molybdenum disilicide (I4/mmm, no. 139), Mg atom occupying a Si lattice site (Mg_Si); r2SCAN meta-GGA; partial charge on magnesium from Bader analysis 1.58 e; μ(Mg) 0 μ_B; relaxation volume ΔV_rel 4.8 Å³; shortest magnesium-silicon distance 2.59 Å; shortest magnesium-molybdenum distance 2.67 Å
luzonite-type Ga0.75Al0.25As, W interstitial (W_i), chemically ordered alloy; r2SCAN meta-GGA (remark: the spin is unsure; a lower state may be missing); unpaired electron number in the q = +2 state 2; unpaired electron number in the q = +1 state 1; unpaired electron number in the q = 0 state 0.0; on-site magnetic moment of W in the +2 charge state, integrated over the PAW sphere 1.34 μ_B; on-site magnetic moment of W in the +1 charge state, integrated over the PAW sphere 0.68 μ_B
molecularly adsorbed 1,3-cyclopentadiene on Rh(100); RPBE//rev-vdW-DF2 (remark: the same calculation in rev-vdW-DF2 missed its lab check on binding energies); adsorption free energy in the harmonic approximation at 200 °C and 10 Pa 0.18 eV; adsorption free energy in the harmonic approximation at 300 °C and 10 Pa 0.46 eV; adsorption free energy in the harmonic approximation at 400 °C and 10 Pa 0.74 eV
In-Ga-Zn oxide (amorphous, 5:1:6 metal atomic ratio), Zn atom (bonded to 5 O; 3.98 Å from the defect) at an O vacancy holding two H (charge 0; as two H on metals; the missing O was bonded to 4 Zn; nearest metals Zn at 1.9 Å, Zn at 1.9 Å, Zn at 1.9 Å, Zn at 2.2 Å and Ga at 3.5 Å); HSE06 on r2SCAN geometries (remark: such values missed their lab check; a learned potential made the glass; the sign means little, as η is near 1); ⁶⁷Zn quadrupole coupling constant (C_Q) -19.4 MHz
reaction NH2OH + SiH2(OH)(GeH3) → SiH2(OH)(ONH2) + GeH4 in aqueous solution, undissociated solutes at 1 mol L⁻¹ in pure water, no explicit solvent molecules; LC-ωPBE-D3(BJ)/SMD//B3LYP-D4 (remark: checked against only a few measurements); free energy of reaction ΔG_r (T = 25 °C) -80.5 kJ mol⁻¹
gaseous MoCl3(PMe3)2, name: trichlorobis(trimethylphosphine)molybdenum; G0W0@ωB97X-D3(BJ)//ωB97X-D3(BJ) (remark: not checked against measurements); binding energy of occupied level 13 counted down from the HOMO, degenerate levels counted once 11.1 eV; binding energy of occupied level 14 counted down from the HOMO, degenerate levels counted once 11.3 eV; binding energy of occupied level 15 counted down from the HOMO, degenerate levels counted once 11.7 eV; binding energy of occupied level 16 counted down from the HOMO, degenerate levels counted once 12.0 eV; binding energy of occupied level 17 counted down from the HOMO, degenerate levels counted once 12.3 eV; binding energy of occupied level 18 counted down from the HOMO, degenerate levels counted once 12.6 eV
an extra B atom in amorphous W2N, mean over cells, without zero-point energy; RPBE on rescaled r2SCAN geometries (remark: not checked against measurements; the glass itself settled at a site, which makes this unsure; a most stable site has a host atom moved to another place, and a lower one may have been missed; a cell of the glass isn't fully settled; a learned potential made the glass); E_sol per atom at the most stable site, α-rhombohedral B reference -1.44 eV
cubic gallium phosphide, Cd–vacancy defect pair (Cd_Ga–V_P), charge -2, atom: Cd with 3 P at 2.59 to 2.74 Å and 3 Ga at 2.74 to 3.19 Å, part of the defect; PBEsol ΔSCF on r2SCAN geometries (remark: such values missed their lab check, which had only other elements; one k-point can split like atoms by about 0.3 eV); Cd 3d core-level binding energy shift relative to substitutional Cd on the Ga site in charge state -1 -0.12 eV
reaction Ti(C6H6)2* → Ti(cyclo[CCHCHCHCHCH])(C6H6)* + H* on Si-terminated C54-TiSi2(111) precovered with 1.7 C6H6 per nm², slab cell with a surface area of 1.82 nm²; harmonic transition-state theory on RPBE//rev-vdW-DF2 (remark: the barrier may be too low, as DFT didn't follow the whole path; any barrier to entering the layer is left out; may be too fast, as any rise to the separated fragments isn't counted); log10 of the reactive sticking probability at 300 °C, assuming no blocking by the layer -16.5
clean Al(111) surface, adsorbed product of the step N2H4 → NHNH2* + H* (N2H4 dissociates at a bond to H), adsorbate coverage of 0.91 per nm²; r2SCAN on r2SCAN+rVV10 geometries (remark: the product may have lower forms); post-adsorption work function φ 3.42 eV
reaction Pt(CH2CHCH2)2(g) → Pt(s) + 2 CH2CCH2(g) + H2(g); optB88-vdW//rev-vdW-DF2 (remark: this method missed its lab check, putting depositions too far uphill); reaction energy (electronic) 1.72 eV; Gibbs reaction energy at 200 °C, all gases at 1 bar each -0.09 eV; Gibbs reaction energy at 300 °C, all gases at 1 bar each -0.40 eV; Gibbs reaction energy at 400 °C, all gases at 1 bar each -0.71 eV
non-crystalline InGaZnO4 formed by cooling at 3 kelvin per picosecond, O atom (neighbours Ga at 1.89 Å (which has 5 O), In at 2.14 Å (6 O), In at 2.24 Å (4 O), In at 2.28 Å (6 O); 2.93 Å from the defect) at an O vacancy holding one H (charge 0; as H on metal; the missing O was bonded to 2 In and 1 Zn; nearest metals In at 1.9 Å, In at 2.1 Å, Zn at 2.1 Å, Ga at 3.3 Å and Zn at 3.4 Å); LAK on r2SCAN geometries (remark: a learned potential made the glass; it may ionize in a larger cell; this form is never the stable one in HSE06); s-orbital spin population in the atom's PAW sphere 0.006 electrons; p spin population ρ_p inside the atom's PAW sphere 0.035 electrons
CoCl2* + H* → CoCl* + HCl* on Co/Si-terminated CoSi(100) with 15.4 H/nm² precoverage, slab cell with a surface area of 1.17 nm²; rev-vdW-DF2 (remark: this method puts whole depositions too far uphill; the program warned about an electronic state); energy of reaction with all species adsorbed separately 0.55 eV
phosphorus diffusion along the Σ11 (113)[1-10] symmetric tilt grain boundary in face-centered cubic copper; DFT (PBEsol) (remark: the same calculation in r2SCAN missed its lab check); segregation energy relative to the most stable site in bulk Cu (negative = favourable) -0.23 eV
chlorinated monoclinic HfO2(-111), with 2.3 terminal Cl and 6.9 bridging Cl per nm², one impact of a neutral 15 eV Ar atom, incident along the normal, aimed at a point 0.1 Å from the highest Hf atom, on a line that passes 0.10 Å from Hf at the top and 1.27 Å from O 1.5 Å below the top, slab at 0 K, at the moment of the greatest force on the projectile; r2SCAN molecular dynamics (remark: one trajectory, not a mean); force acting on the projectile 28.2 eV/Å; projectile distance to the closest hafnium atom 1.84 Å; vertical distance of the projectile below the host's top atom (negative above it) -1.75 Å; E_kin of the projectile 0.81 eV
(0001) surface of β-Si3N4 bearing 6.0 NH2 and 6.0 NH per square nanometer, band of the N-H stretch of hydrogen-bonded NH2 bonded to Hf and Si (one mode per cell) at the reacting site before the step N-HfCl3* + NH3 → N-HfCl2(NH2)* + HCl (earlier: HfCl4 binds at N-H and loses Cl as HCl), 1.5 nm² per periodic cell; DFT (PBEsol); bond length averaged over the stretching bonds 1.041 Å